{"compound": "CuCd2GaS4", "space_group": "Cm", "method": "r2SCAN", "square root of the per-axis mean-square displacement (MSD) of Cu at 298 K [angstrom]": 0.145, "square root of the per-axis mean-square displacement (MSD) of Cd at 298 K [angstrom]": 0.131, "square root of the per-axis mean-square displacement (MSD) of Ga at 298 K [angstrom]": 0.103, "square root of the per-axis mean-square displacement (MSD) of S at 298 K [angstrom]": 0.109}
{"compound": "wülfingite (zinc hydroxide)", "method": "r2SCAN", "square root of the per-axis mean-square displacement (MSD) of Zn at 298 K [angstrom]": 0.111, "square root of the per-axis mean-square displacement (MSD) of O at 298 K [angstrom]": 0.116, "square root of the per-axis mean-square displacement (MSD) of H at 298 K [angstrom]": 0.157}
{"compound": "GaAl2P3", "space_group": "Cc", "method": "r2SCAN", "square root of the per-axis mean-square displacement (MSD) of Ga at 298 K [angstrom]": 0.083, "square root of the per-axis mean-square displacement (MSD) of Al at 298 K [angstrom]": 0.083, "square root of the per-axis mean-square displacement (MSD) of P at 298 K [angstrom]": 0.078}
{"compound": "NaInGe2O6", "space_group": "C2/c", "method": "r2SCAN", "square root of the per-axis mean-square displacement (MSD) of Na at 298 K [angstrom]": 0.132, "square root of the per-axis mean-square displacement (MSD) of In at 298 K [angstrom]": 0.072, "square root of the per-axis mean-square displacement (MSD) of Ge at 298 K [angstrom]": 0.072, "square root of the per-axis mean-square displacement (MSD) of O at 298 K [angstrom]": 0.095}
{"compound": "AgCoRhF6", "space_group": "P312", "method": "r²SCAN+U", "square root of the per-axis mean-square displacement (MSD) of Ag at 298 K [angstrom]": 0.119, "square root of the per-axis mean-square displacement (MSD) of Co at 298 K [angstrom]": 0.112, "square root of the per-axis mean-square displacement (MSD) of Rh at 298 K [angstrom]": 0.101, "square root of the per-axis mean-square displacement (MSD) of F at 298 K [angstrom]": 0.136}
{"compound": "AgSn2As3", "space_group": "Cc", "method": "r²SCAN+rVV10", "square root of the per-axis mean-square displacement (MSD) of Ag at 298 K [angstrom]": 0.153, "square root of the per-axis mean-square displacement (MSD) of Sn at 298 K [angstrom]": 0.112, "square root of the per-axis mean-square displacement (MSD) of As at 298 K [angstrom]": 0.116}
{"compound": "PbMgO3", "space_group": "R3c", "method": "r2SCAN", "square root of the per-axis mean-square displacement (MSD) of Pb at 298 K [angstrom]": 0.061, "square root of the per-axis mean-square displacement (MSD) of Mg at 298 K [angstrom]": 0.073, "square root of the per-axis mean-square displacement (MSD) of O at 298 K [angstrom]": 0.076}
{"compound": "SrAu2F8", "space_group": "I422", "method": "r2SCAN", "square root of the per-axis mean-square displacement (MSD) of Sr at 298 K [angstrom]": 0.117, "square root of the per-axis mean-square displacement (MSD) of Au at 298 K [angstrom]": 0.116, "square root of the per-axis mean-square displacement (MSD) of F at 298 K [angstrom]": 0.155}
{"compound": "NaEuCu2F8", "space_group": "I422", "method": "r2SCAN", "square root of the per-axis mean-square displacement (MSD) of Na at 298 K [angstrom]": 0.117, "square root of the per-axis mean-square displacement (MSD) of Eu at 298 K [angstrom]": 0.080, "square root of the per-axis mean-square displacement (MSD) of Cu at 298 K [angstrom]": 0.094, "square root of the per-axis mean-square displacement (MSD) of F at 298 K [angstrom]": 0.119}
{"compound": "AgAlP2Se6", "space_group": "C2", "method": "r²SCAN+rVV10", "square root of the per-axis mean-square displacement (MSD) of Ag at 298 K [angstrom]": 0.187, "square root of the per-axis mean-square displacement (MSD) of Al at 298 K [angstrom]": 0.111, "square root of the per-axis mean-square displacement (MSD) of P at 298 K [angstrom]": 0.098, "square root of the per-axis mean-square displacement (MSD) of Se at 298 K [angstrom]": 0.110}
{"compound": "BiZn2SbO6", "space_group": "R3", "method": "r2SCAN", "square root of the per-axis mean-square displacement (MSD) of Bi at 298 K [angstrom]": 0.083, "square root of the per-axis mean-square displacement (MSD) of Zn at 298 K [angstrom]": 0.103, "square root of the per-axis mean-square displacement (MSD) of Sb at 298 K [angstrom]": 0.068, "square root of the per-axis mean-square displacement (MSD) of O at 298 K [angstrom]": 0.097}
{"compound": "MgV5O12", "space_group": "P1", "method": "r²SCAN+U", "square root of the per-axis mean-square displacement (MSD) of Mg at 298 K [angstrom]": 0.090, "square root of the per-axis mean-square displacement (MSD) of V at 298 K [angstrom]": 0.085, "square root of the per-axis mean-square displacement (MSD) of O at 298 K [angstrom]": 0.115}
{"compound": "Pb2HgO2I2", "space_group": "C2/m", "method": "r²SCAN+rVV10", "square root of the per-axis mean-square displacement (MSD) of Pb at 298 K [angstrom]": 0.118, "square root of the per-axis mean-square displacement (MSD) of Hg at 298 K [angstrom]": 0.119, "square root of the per-axis mean-square displacement (MSD) of O at 298 K [angstrom]": 0.112}
{"compound": "Cu(BF4)2 (copper(II) tetrafluoroborate)", "space_group": "C2/m", "method": "r²SCAN+rVV10", "square root of the per-axis mean-square displacement (MSD) of Cu at 298 K [angstrom]": 0.151, "square root of the per-axis mean-square displacement (MSD) of B at 298 K [angstrom]": 0.137, "square root of the per-axis mean-square displacement (MSD) of F at 298 K [angstrom]": 0.163}
{"compound": "Fe(SeO4)F", "space_group": "C2/c", "method": "r²SCAN+U", "square root of the per-axis mean-square displacement (MSD) of Fe at 298 K [angstrom]": 0.081, "square root of the per-axis mean-square displacement (MSD) of Se at 298 K [angstrom]": 0.077, "square root of the per-axis mean-square displacement (MSD) of O at 298 K [angstrom]": 0.112, "square root of the per-axis mean-square displacement (MSD) of F at 298 K [angstrom]": 0.114}
{"compound": "InSnVF6", "space_group": "P1", "method": "r²SCAN+U+rVV10", "square root of the per-axis mean-square displacement (MSD) of In at 298 K [angstrom]": 0.154, "square root of the per-axis mean-square displacement (MSD) of Sn at 298 K [angstrom]": 0.137, "square root of the per-axis mean-square displacement (MSD) of V at 298 K [angstrom]": 0.123, "square root of the per-axis mean-square displacement (MSD) of F at 298 K [angstrom]": 0.160}
{"compound": "PON", "space_group": "I212121", "method": "r2SCAN", "square root of the per-axis mean-square displacement (MSD) of P at 298 K [angstrom]": 0.063, "square root of the per-axis mean-square displacement (MSD) of O at 298 K [angstrom]": 0.081, "square root of the per-axis mean-square displacement (MSD) of N at 298 K [angstrom]": 0.084}
{"compound": "CoCrS2", "space_group": "P-4m2", "method": "r²SCAN+rVV10", "square root of the per-axis mean-square displacement (MSD) of Co at 298 K [angstrom]": 0.095, "square root of the per-axis mean-square displacement (MSD) of Cr at 298 K [angstrom]": 0.094, "square root of the per-axis mean-square displacement (MSD) of S at 298 K [angstrom]": 0.098}
{"compound": "NiFeTa4O12", "space_group": "Cmmm", "method": "r²SCAN+U", "square root of the per-axis mean-square displacement (MSD) of Ni at 298 K [angstrom]": 0.068, "square root of the per-axis mean-square displacement (MSD) of Fe at 298 K [angstrom]": 0.072, "square root of the per-axis mean-square displacement (MSD) of Ta at 298 K [angstrom]": 0.073, "square root of the per-axis mean-square displacement (MSD) of O at 298 K [angstrom]": 0.075}
{"compound": "PtF4 (platinum tetrafluoride)", "space_group": "Fdd2", "method": "r2SCAN", "square root of the per-axis mean-square displacement (MSD) of Pt at 298 K [angstrom]": 0.085, "square root of the per-axis mean-square displacement (MSD) of F at 298 K [angstrom]": 0.123}
{"compound": "LaIrGe", "space_group": "I4_1md", "method": "r2SCAN", "square root of the per-axis mean-square displacement (MSD) of La at 298 K [angstrom]": 0.099, "square root of the per-axis mean-square displacement (MSD) of Ir at 298 K [angstrom]": 0.094, "square root of the per-axis mean-square displacement (MSD) of Ge at 298 K [angstrom]": 0.091}
{"compound": "GdScBr6", "space_group": "C2", "method": "r²SCAN+rVV10", "square root of the per-axis mean-square displacement (MSD) of Gd at 298 K [angstrom]": 0.148, "square root of the per-axis mean-square displacement (MSD) of Sc at 298 K [angstrom]": 0.138, "square root of the per-axis mean-square displacement (MSD) of Br at 298 K [angstrom]": 0.164}
{"compound": "SrAg2SnSe4", "space_group": "I222", "method": "r²SCAN+rVV10", "square root of the per-axis mean-square displacement (MSD) of Ag at 298 K [angstrom]": 0.174, "square root of the per-axis mean-square displacement (MSD) of Sr at 298 K [angstrom]": 0.143, "square root of the per-axis mean-square displacement (MSD) of Sn at 298 K [angstrom]": 0.111, "square root of the per-axis mean-square displacement (MSD) of Se at 298 K [angstrom]": 0.126}
{"compound": "AgMnF6", "space_group": "P-1", "method": "r²SCAN+U", "square root of the per-axis mean-square displacement (MSD) of Ag at 298 K [angstrom]": 0.115, "square root of the per-axis mean-square displacement (MSD) of Mn at 298 K [angstrom]": 0.107, "square root of the per-axis mean-square displacement (MSD) of F at 298 K [angstrom]": 0.141}
{"compound": "Mg4MnTe4S", "space_group": "I-4", "method": "r²SCAN+rVV10", "square root of the per-axis mean-square displacement (MSD) of Mg at 298 K [angstrom]": 0.135, "square root of the per-axis mean-square displacement (MSD) of Mn at 298 K [angstrom]": 0.138, "square root of the per-axis mean-square displacement (MSD) of Te at 298 K [angstrom]": 0.127, "square root of the per-axis mean-square displacement (MSD) of S at 298 K [angstrom]": 0.118}
{"compound": "NH4VO(PO4)·H2O", "space_group": "P2_1", "method": "r²SCAN+U+rVV10", "square root of the per-axis mean-square displacement (MSD) of N at 298 K [angstrom]": 0.134, "square root of the per-axis mean-square displacement (MSD) of H at 298 K [angstrom]": 0.195, "square root of the per-axis mean-square displacement (MSD) of V at 298 K [angstrom]": 0.101, "square root of the per-axis mean-square displacement (MSD) of P at 298 K [angstrom]": 0.101, "square root of the per-axis mean-square displacement (MSD) of O at 298 K [angstrom]": 0.125}
{"compound": "MgGeN2 (magnesium germanium nitride)", "space_group": "Cm", "method": "r2SCAN", "square root of the per-axis mean-square displacement (MSD) of Mg at 298 K [angstrom]": 0.070, "square root of the per-axis mean-square displacement (MSD) of Ge at 298 K [angstrom]": 0.056, "square root of the per-axis mean-square displacement (MSD) of N at 298 K [angstrom]": 0.066}
{"compound": "AgAlGeS4", "space_group": "I-4", "method": "r2SCAN", "square root of the per-axis mean-square displacement (MSD) of Ag at 298 K [angstrom]": 0.153, "square root of the per-axis mean-square displacement (MSD) of Al at 298 K [angstrom]": 0.101, "square root of the per-axis mean-square displacement (MSD) of Ge at 298 K [angstrom]": 0.099, "square root of the per-axis mean-square displacement (MSD) of S at 298 K [angstrom]": 0.112}
{"compound": "Cu2In2Se3S", "space_group": "C2", "method": "r2SCAN", "square root of the per-axis mean-square displacement (MSD) of Cu at 298 K [angstrom]": 0.136, "square root of the per-axis mean-square displacement (MSD) of In at 298 K [angstrom]": 0.110, "square root of the per-axis mean-square displacement (MSD) of Se at 298 K [angstrom]": 0.104, "square root of the per-axis mean-square displacement (MSD) of S at 298 K [angstrom]": 0.104}
{"compound": "NaGeTaO5", "space_group": "C2/c", "method": "r2SCAN", "square root of the per-axis mean-square displacement (MSD) of Na at 298 K [angstrom]": 0.158, "square root of the per-axis mean-square displacement (MSD) of Ge at 298 K [angstrom]": 0.068, "square root of the per-axis mean-square displacement (MSD) of Ta at 298 K [angstrom]": 0.069, "square root of the per-axis mean-square displacement (MSD) of O at 298 K [angstrom]": 0.094}
{"compound": "CsH2AsO4", "space_group": "Fdd2", "method": "r2SCAN", "square root of the per-axis mean-square displacement (MSD) of Cs at 298 K [angstrom]": 0.165, "square root of the per-axis mean-square displacement (MSD) of H at 298 K [angstrom]": 0.187, "square root of the per-axis mean-square displacement (MSD) of As at 298 K [angstrom]": 0.141, "square root of the per-axis mean-square displacement (MSD) of O at 298 K [angstrom]": 0.171}
{"compound": "Cu2ZnGeTe2S2", "space_group": "C2", "method": "r2SCAN", "square root of the per-axis mean-square displacement (MSD) of Cu at 298 K [angstrom]": 0.123, "square root of the per-axis mean-square displacement (MSD) of Zn at 298 K [angstrom]": 0.112, "square root of the per-axis mean-square displacement (MSD) of Ge at 298 K [angstrom]": 0.091, "square root of the per-axis mean-square displacement (MSD) of Te at 298 K [angstrom]": 0.095, "square root of the per-axis mean-square displacement (MSD) of S at 298 K [angstrom]": 0.095}